Simulation summary

| crystal | symmetry | theory | average Se-site bond length (2 nearest neighbors) [Å] |
|---|---|---|---|
| InAlSe2 | C2/m | DFT-r2SCAN | 2.386 |